Calculated properties

## hexagonal ErPt<sub>2</sub>Ga [No. 194]
r2SCAN meta-GGA results
remark: 4f moments left out
magnetic moment: 0.00 μB per atom

## tetragonal NaNd<sub>2</sub>Co<sub>2</sub>Si<sub>2</sub> [No. 139]
r2SCAN+rVV10 results
density: 5.30 g/cm³
energy above competing phases: 33 meV/atom
states at Fermi level: 0.29 per eV per atom

## rhombohedral AlGeTe [No. 166]
r2SCAN+D4 results
shear modulus: 18 GPa
Young's modulus: 45 GPa

## Cu2HfI6 [P-3], (10-10) surface
r2SCAN+rVV10 results
remark: may be polar
surface energy: 0.17 J/m²

## tetragonal LiTb<sub>4</sub>Ni(110) surface [No. 124]
r2SCAN meta-GGA results
surface energy: 0.70 J/m²

## rhombohedral CuTi<sub>2</sub>N<sub>3</sub> [No. 166]
r2SCAN meta-GGA results
volume: 10.8 Å³ per atom

## Nb2PdS4 [R-3m]
r2SCAN+rVV10 results
formation energy: -1.05 eV per atom

## CsAg7Bi8F32 [Cm], (010) surface
r2SCAN meta-GGA results
surface energy: 0.48 J/m²